Simulation summary

r2SCAN+rVV10 run on zero-bias junction of FE Hf₀.₅Zr₀.₅O₂(001) (Pca2_1) with Ti-terminated TiN(111) on both sides, 8 cation planes thick, ordered alloy, rock-salt TiN strained to fit the film, abrupt single-domain model, polarization counted from cubic fluorite, with La in place of all the outermost cations and 1/2 O removed for each outermost cation at its top interface, polarized toward the top interface, planes counted from the interface that the polarization points away from (remark: not checked against measurements) finished: cation ⟨q_Bader⟩ in cation layer 1 = 2.21 e, cation ⟨q_Bader⟩ in cation layer 2 = 2.67 e, cation ⟨q_Bader⟩ in cation layer 3 = 2.67 e, cation ⟨q_Bader⟩ in cation layer 4 = 2.67 e, cation ⟨q_Bader⟩ in cation layer 5 = 2.67 e, cation ⟨q_Bader⟩ in cation layer 6 = 2.67 e
r2SCAN+rVV10 run on short-circuited Pt(111)/wurtzite Al₀.₆₇Sc₀.₃₃N(0001)/Pt(111) capacitor, 8 cation planes thick, ordered alloy with zigzag chains of the rarer cation, fcc Pt strained to fit the film, single domain, with In in place of all the outermost cations at its top interface, polarized toward the top interface, planes counted from the interface that the polarization points away from (remark: not checked against measurements) finished: cation ⟨q_Bader⟩ in cation layer 1 = 2.23 e, cation ⟨q_Bader⟩ in cation layer 2 = 2.22 e, cation ⟨q_Bader⟩ in cation layer 3 = 2.22 e, cation ⟨q_Bader⟩ in cation layer 4 = 2.23 e, cation ⟨q_Bader⟩ in cation layer 5 = 2.23 e, cation ⟨q_Bader⟩ in cation layer 6 = 2.22 e
r2SCAN+rVV10 run on short-circuited Pd/o-HfO₂/Pd heterostructure (polar Pca2_1 phase, all layers (111)-oriented), film of 6 cation planes, cubic close-packed Pd strained in-plane to the film, abrupt interfaces and a single domain, polarization relative to the centrosymmetric cubic fluorite structure, plane 1 at the interface P points away from (remark: not checked against measurements) finished: cation ⟨q_Bader⟩ in cation layer 1 = 2.61 e, cation ⟨q_Bader⟩ in cation layer 2 = 2.66 e, cation ⟨q_Bader⟩ in cation layer 3 = 2.66 e, cation ⟨q_Bader⟩ in cation layer 4 = 2.66 e, cation ⟨q_Bader⟩ in cation layer 5 = 2.66 e, cation ⟨q_Bader⟩ in cation layer 6 = 2.56 e